Calculated properties

## MgCdSe₂ [R3m, no. 160]
PBEsol results
formation energy: -0.9 eV/atom

## zinc telluride (ZnTe), under biaxial strain of -0.5% in the (001) plane
HSE06 results
computed band gap: 2.3 eV
experiment: unstrained ZnTe (F-43m): band gap 2.3 eV (300 K)

## SnHfSiGeO7 [P1], -3.6% uniaxial strain along [001], other dimensions held
r2SCAN results
lowest optical phonon at the zone centre (negative if imaginary): 75.95 cm⁻¹
mean electronic relative permittivity: 4.012
long-wavelength refractive index (mean over directions): 2.003

## Nb6RhPt [Pm-3]
PBEsol results
longitudinal speed of sound in a polycrystal: 5.678 km/s
transverse speed of sound in a polycrystal: 2.907 km/s
elastic Debye temperature: 379.0 K

## zinc silicon nitride (ZnSiN₂) [P3m1, no. 156], 3 GPa
HSE06 results
computed band gap: 2.2 eV

## BaPdZn₂Sn [Imm2, no. 44], 2 GPa
BEEF-vdW results
volume: 24 Å³/atom

## HfTaTi2N4 [Pmm2], on the lattice of HfZrTi2N4
HSE06 results
density of states within about 0.2 eV of the Fermi level: 0.343 states/eV per atom

## HfTa₃C₄ [Cmmm, no. 65]
PBEsol results
remark: without LO-TO splitting
highest zone-center phonon frequency: 710 cm-1

## HgZn₂S₂Se [Imm2, no. 44]
SCAN+rVV10 results
mean electron effective mass: 0.11 m_e

## Mg₂Cd₂S₃Se [Cm, no. 8]
optB88-vdW results
mean electron effective mass: 0.19 m_e

## Mg₂Cd₄ZnTe₇ [R3m, no. 160]
PBEsol results
bulk modulus: 40 GPa

## palladium(IV) oxide (PdO₂) [P6₃mc, no. 186], under biaxial strain of +1% in the (0001) plane
r²SCAN+D3(BJ) results
lattice constant a: 3.087 Å
lattice constant c: 8.300 Å
density: 6.712 g/cm³
mean distance to the nearest neighbour: 2.019 Å
shortest distance from Pd to its first shell of neighbours: 2.019 Å
longest distance from Pd to its first shell of neighbours: 2.019 Å
experiment: unstrained PdO2 (rutile, P42/mnm): density 7.44 g/cm³ (powder, pycnometric)

## iridium triantimonide (IrSb₃) [Im-3, no. 204], under biaxial strain of -1.6% in the (111) plane
SOGGA results
computed band gap: 0.3 eV

## Hg₃Zn₅S₅Se₃ [P3m1, no. 156], (0001)-plane biaxial strain: +2.4%, cell clamped out of plane
Stillinger-Weber (force field) results
energy relative to the unstrained cell: 13.51 meV/atom
mean in-plane stress, positive in tension: 3.860 GPa

## Mo2CSi [P63/mmc]
LDA (VWN) results
density of states within about 0.2 eV of the Fermi level: 0.598 states/eV per atom

## Sr₅MgO₆ [C2/m, no. 12]
PBEsol+D3 results
remark: doubtful: it includes the strain energy of another functional's geometry
formation energy: -2.8 eV/atom

## LuNi4Au [F-43m]
r2SCAN results
lowest optical phonon at the zone centre (negative if imaginary): 109.4 cm⁻¹

## Nb₃Ta₄Mo [P4/mmm, no. 123]
PBEsol results
phonon-limited resistivity at 300 K: 15 μΩ cm

## BaMoF₆ [R-3m, no. 166]
r2SCAN results
volume: 15 Å³/atom

## Cd₂SSe [Pmm2, no. 25]
HSEsol results
computed band gap: 1.6 eV

## HfNbC [R3m, no. 160]
HSE06 results
lowest optical phonon at the zone centre (negative if imaginary): 160.1 cm⁻¹

## NiAs-type aluminium phosphide [P6₃/mmc, no. 194], 2 GPa
r²SCAN+rVV10 results
volume: 16 Å³/atom

## Ba₄Ge₃O₁₀ [I4/mmm, no. 139], uniaxial [110] strain of -1.5%
HSE06 results
lattice constant a: 3.903 Å
lattice constant c: 28.89 Å
density: 6.998 g/cm³
mean distance to the nearest neighbour: 2.114 Å
shortest distance from O to its first shell of neighbours: 1.872 Å
longest distance from O to its first shell of neighbours: 1.966 Å

## BaSr2O3 [Immm]
HSE06 results
volume: 19 Å³/atom